Calculated properties

With transition-state theory on HSE06-D3(BJ)//r2SCAN+rVV10, we obtain for the reaction N-H* + Ru(EtCp)2 → N-Ru(EtCp)* + EtCpH (Ru(EtCp)2 = bis(ethylcyclopentadienyl)ruthenium) at a full inhibitor layer of pinacolborane (bound by HBpin + H* → BC6H12O2* + H2; 1.7 per nm²), less one molecule per cell, on NH₂/NH-terminated amorphous Si₃N₄ (4.3 NH₂/nm², 4.3 NH/nm²) (1.16 nm² slab cell, gas phase at 10 Pa) (remark: not checked against measurements; its edge-sharing tetrahedra may be unusually reactive; one patch of a glass that a learned potential made; the slab has a lower form; with estimated vibrations) a log10 of the site-normalised net rate (s⁻¹) at 150 °C, parallel reactions not considered of -19.2, a log10 of the site-normalised net rate (s⁻¹) at 250 °C, parallel reactions not considered of -14.8 and a log10 of the site-normalised net rate (s⁻¹) at 350 °C, parallel reactions not considered of -12.3.

With transition-state theory on r2SCAN+rVV10, we obtain for the reaction HfCl4 → HfCl3* + Cl* at a full inhibitor layer of benzotriazole (bound by benzotriazole + OH* → C6H4N3* + H2O; 4.2 per nm²), less one molecule per cell, on a-HfO₂ with an OH site density of 6.7 sites/nm² (1.19 nm² slab cell, gas phase at 10 Pa) (remark: not checked against measurements; from a constrained structure, not a true saddle; one patch of a glass that a learned potential made; other bonds change too; the top may be a constrained point on the way into the layer; with estimated vibrations) a log10 of the rate constant of the reverse reaction in s⁻¹ at 250 °C of 2.4.

Calculations on the reaction Co(CO)3(NO) → Co(CO)3* + NO* on bare Co(0001) surface (0.84 nm² surface unit cell) with optB88-vdW//r2SCAN+rVV10 (remark: r2SCAN+rVV10 missed its lab check on barriers) yield a barrier height measured from the adsorbed state of 0.39 eV and an apparent activation energy relative to the separated reactants of -2.13 eV.

With r2SCAN+rVV10, we obtain for the reaction HfCpCl3 → C5H4Cl3Hf* + H* (by C-H scission; HfCpCl3 = trichloro(cyclopentadienyl)hafnium) at a full inhibitor layer of aniline (bound by aniline → C6H6N* + ½ H2; 2.7 per nm²) on bare W(110) surface (1.48 nm² surface unit cell) a TS bond length of the reacting C–H pair of 1.68 Å, a TS bond length of the reacting H–W pair of 2.00 Å and a TS bond length of the reacting C–W pair of 3.60 Å.

With transition-state theory on optB88-vdW//r2SCAN+rVV10, we obtain for the reaction HfCl4 → HfCl3* + Cl* at a full inhibitor layer of 1,3-diisopropylimidazol-2-ylidene (bound by IiPr → IiPr*; 1.3 per nm²) on bare Cu(111) surface (1.48 nm² slab cell, gas phase at 10 Pa) (remark: not checked against measurements; from a constrained structure, not a true saddle; the top may be a constrained point on the way into the layer; with estimated vibrations) an Arrhenius Ea of the reaction from the adsorbed state at 250 °C of 0.34 eV, a log10 of the first-order rate constant for reaction of the adsorbed species, in s⁻¹, at 250 °C of 8.8, a log10 of the rate constant of the reverse reaction in s⁻¹ at 250 °C of 7.2 and a log10 of the one-way (forward) rate per site in s⁻¹ at 250 °C, with no reverse reaction of 1.9.

Calculations on the reaction Ta(NtBu)(NMe2)3 → C10H26N4Ta* + H* (by C-H scission; Ta(NtBu)(NMe2)3 = (tert-butylimido)tris(dimethylamido)tantalum) at a full inhibitor layer of butanethiol (bound by BuSH → C4H9S* + ½ H2; 5.9 per nm²), less one molecule per cell, on bare Mo(110) surface (1.54 nm² surface unit cell) with r2SCAN+rVV10 (remark: not checked against measurements; from a constrained structure, not a true saddle; its electronic state is in doubt) yield a barrier height measured from the adsorbed state of 3.31 eV.

With r2SCAN+rVV10, we obtain for the reaction Hf(NMe2)4 → C8H23HfN4* + H* (by C-H scission; Hf(NMe2)4 = tetrakis(dimethylamido)hafnium) at a full inhibitor layer of butyl(dimethylamino)dimethylsilane (bound by SiMe2(nBu)(NMe2) → SiC8H20N* + ½ H2; 1.9 per nm²), less one molecule per cell, on bare Ru(0001) (1.57 nm² cell) (remark: not checked against measurements; no path to this product was searched; the inhibitors move aside, over an unknown barrier) a reaction energy from the separated reactants to the adsorbed products of -2.88 eV.

Calculations on the reaction O-H* + Hf(NMe2)4 → O-Hf(NMe2)3* + HNMe2 (Hf(NMe2)4 = tetrakis(dimethylamido)hafnium) at a full inhibitor layer of pyridine (bound by pyridine → C5H4N* + H*; 2.0 per nm²), less one molecule per cell, on amorphous MoO3 with 4.1 OH per nm² (a model of molybdenum's native oxide) (1.46 nm² cell) with optB88-vdW//r2SCAN+rVV10 (remark: not checked against measurements; a structure isn't fully relaxed; its electronic state is in doubt; one patch of a glass that a learned potential made) yield a reaction energy to the fully separated products, referenced to the separated reactants of -1.76 eV.

Calculations on Co(CO)3(NO) adsorbed on a-SiO₂ with an OH site density of 4.1 sites/nm² (1.45 nm² surface unit cell) with HSE06-D3(BJ)//r2SCAN+rVV10 (remark: not checked against measurements; its electronic state is in doubt; one patch of a glass that a learned potential made; the slab has a lower form) yield an E_ads of the molecule (negative = bound) of -0.76 eV.

Calculations on the reaction Ru(EtCp)(dmpd) → C14H19Ru* + H* (by C-H scission, on the surface's metal atoms; Ru(EtCp)(dmpd) = (2,4-dimethylpentadienyl)(ethylcyclopentadienyl)ruthenium) on bare c-TaN(100) (distorted) (1.54 nm² slab cell, gas phase at 10 Pa) with transition-state theory on optB88-vdW//r2SCAN+rVV10 (remark: r2SCAN+rVV10 missed its lab check on sticking probabilities; a higher saddle may lie on the way; a structure isn't fully relaxed; crowded by its periodic images; its electronic state is in doubt; other bonds change too; the adsorbed molecule has a nearly broken bond; the ideal slab's distortion is peculiar to this cell) yield an Arrhenius Ea of the reaction from the adsorbed state at 250 °C of 1.56 eV and a log10 of the first-order rate constant for reaction of the adsorbed species, in s⁻¹, at 250 °C of -0.5.

With r2SCAN+rVV10, we obtain for the reaction MoO2Br* + H2 → MoHO2* + HBr on disordered RuO2 layer on Ru(0001), with 3.8 OH per nm² (a model of ruthenium's native oxide), carrying the product of O-H* + MoO2Br2 → O-MoO2Br* + HBr (1.57 nm² surface unit cell) (remark: not checked against measurements; one patch of a glass that a learned potential made) a barrier height measured from the adsorbed state of 1.42 eV, an apparent activation energy relative to the separated reactants of 1.32 eV, a reaction energy from the separated reactants to the adsorbed products of 1.06 eV, a reaction energy to the fully separated products, referenced to the separated reactants of 1.42 eV and an energy required to desorb the gaseous product of 0.37 eV.

Calculations on the reaction Ru(cymene)(chd) → Ru(cymene)* + chd* (Ru(cymene)(chd) = (1,3-cyclohexadiene)(p-cymene)ruthenium) at a full inhibitor layer of bis(dimethylamino)dimethylsilane (bound by SiMe2(NMe2)2 → SiC4H12N* + C2H6N*; 1.1 per nm²), less one molecule per cell, on bare TiN(100) slab (1.78 nm² surface unit cell) with r2SCAN+rVV10 yield a reacting ruthenium–carbon distance at the transition state, shortest of 4 of 3.16 Å, a longest of 4 reacting Ru–C distances in the TS geometry of 4.55 Å, a TS bond length of the reacting Ru–N pair of 1.95 Å and a TS bond length of the reacting C–Ti pair of 3.20 Å.

With transition-state theory on r2SCAN+rVV10, we obtain for H2 adsorbed on Si(100)-(2×1), with one H on each dimer atom, carrying the product of Si-H* + Ru(C6H6)(chd) → Si-Ru(C6H6)(chd·H)* (1.18 nm² slab cell, gas phase at 10 Pa) (remark: not checked against measurements) a base-10 logarithm of the equilibrium fractional coverage of the intact adsorbate at 250 °C, without reactions of -7.3.

Calculations on the reaction HfCl4 → HfCl3* + Cl* at a full inhibitor layer of (dimethylamino)trimethylsilane (bound by SiMe3(NMe2) → SiMe3(NMe2)*; 0.9 per nm²) on a-Al₂O₃ with 7.2 F/nm² (1.11 nm² slab cell, gas phase at 10 Pa) with transition-state theory on HSE06-D3(BJ)//r2SCAN+rVV10 (remark: not checked against measurements; from a constrained structure, not a true saddle; one patch of a glass that a learned potential made; the slab has a lower form; with estimated vibrations) yield a log10 of the first-order rate constant for reaction of the adsorbed species, in s⁻¹, at 250 °C of 6.5.

With transition-state theory on rev-vdW-DF2//r2SCAN+rVV10, we obtain for the reaction [C6H5N]H* + Ru(EtCp)2 → [C6H5N]Ru(EtCp)* + EtCpH (Ru(EtCp)2 = bis(ethylcyclopentadienyl)ruthenium) at a full inhibitor layer of aniline (bound by aniline + OH* → C6H6N* + H2O; 4.3 per nm²), less one molecule per cell, on a-InGaZnO₄ with an OH site density of 6.9 sites/nm² (1.16 nm² slab cell, gas phase at 10 Pa) (remark: not checked against measurements; a higher saddle may lie on the way; crowded by its periodic images; one patch of a glass that a learned potential made; the slab has a lower form; with estimated vibrations) a log10 of the site-normalised net rate (s⁻¹) at 150 °C, parallel reactions not considered of -40.6, a log10 of the site-normalised net rate (s⁻¹) at 250 °C, parallel reactions not considered of -33.2 and a log10 of the site-normalised net rate (s⁻¹) at 350 °C, parallel reactions not considered of -28.1.

Calculations on the reaction [C6H6N]* + Ru(tmm)(CO)3 → [C6H6N]Ru(tmm)(CO)2* + CO (Ru(tmm)(CO)3 = tricarbonyl(trimethylenemethane)ruthenium) at a full inhibitor layer of aniline (bound by aniline → C6H6N* + ½ H2; 3.4 per nm²), less one molecule per cell, on clean WC(0001) (W-terminated) (0.88 nm² slab cell, gas phase at 10 Pa) with transition-state theory on optB88-vdW//r2SCAN+rVV10 (remark: not checked against measurements; from a constrained structure, not a true saddle; the layer has a lower form; with estimated vibrations) yield a log10 of the first-order rate constant for reaction of the adsorbed species, in s⁻¹, at 250 °C of -10.6.